Simulation summary

Compound & Theory & Remark & Separation work [J/m²] \\
\hline
ZrN(100) on top of SrTe(100) & r²SCAN+rVV10 & this method failed a lab check: work of separation & 0.552 \\